## InN$_8$ScY$_6$ (P2/m), ε$_{biax}$ = -0.5% in the (100) plane
DFT-r2SCAN results
maximum first-shell bond length around scandium: 2.361 Å
strain perpendicular to the (100) plane: 0.324 %

## Cu$_6$GeSc$_2$ (C2/m), under 3 GPa
DFT-r2SCAN results
maximum first-shell bond length around scandium: 3.390 Å
dilatation ΔV/V: -2.300 %

## HfScRu (Pmmm), +1.5% uniaxial strain along [010]
DFT-r2SCAN results
maximum first-shell bond length around scandium: 3.252 Å
average transverse strain: -0.498 %

## YScO3 (Pnma), -3% uniaxial strain along [001]
DFT-r2SCAN results
maximum first-shell bond length around scandium: 2.141 Å
average transverse strain: 0.952 %

## Ba$_3$Bi$_4$Sc$_2$ (C2/m), ε$_{biax}$ = -1.5% in the (100) plane
DFT-r2SCAN results
maximum first-shell bond length around scandium: 2.998 Å
strain perpendicular to the (100) plane: 1.212 %